Simulation summary

C1b NiMnSb, (110) face, film 10.4 angstroms in thickness by PBEsol -> theoretical bandgap energy 0.0 eV [expt.: bulk NiMnSb (C1_b half-Heusler, F-43m): band gap 0 eV (metallic, no gap)]
LaTeF [P4/nmm], (100) surface, 6.4 Å film by PBE+D3(BJ) -> theoretical bandgap energy 0.9 eV
MgCuAl₂, thin film exposing the (001) face, approximately 14 Å thick, with Cd on the outermost Al sites by LDA -> theoretical bandgap energy 0.0 eV
Li2BaMgP2O8 [P-3] by PBEsol+D3 -> theoretical bandgap energy 5.9 eV
SnSi2Ge3 [I-4m2], (100) surface, 4.1 Å film, hydrogen-capped by HSEsol -> theoretical bandgap energy 2.1 eV
cubic Ag₂O [Pn3̄m], (111) face, film 8.1 angstroms in thickness by HSE06 -> theoretical bandgap energy 1.5 eV [expt.: bulk Ag2O (Pn-3m): band gap 1.2 eV (300 K)]
GaAlNAs [P3m1], (112̄0) face, film 3.6 angstroms in thickness by PW91 -> theoretical bandgap energy 2.3 eV
ZrSnSe4 [P2/m] by rev-vdW-DF2 -> theoretical bandgap energy 0.0 eV
CrTi₃ZrN₅ [I4mm] by HSE06 -> theoretical bandgap energy 0.0 eV
ordered Sn₀.₅Ge₀.₅O₂ [I4₁md], (110) face, film 7.0 angstroms in thickness by HSE06@PBE -> theoretical bandgap energy 3.1 eV
WMoS₃Se [Pm] by HSE06@PBE -> theoretical bandgap energy 1.3 eV
FeOCl [Pmmn], sheet, 2 layers by LDA -> theoretical bandgap energy 0.0 eV [expt.: bulk FeOCl (Pmmn): band gap 1.9 eV]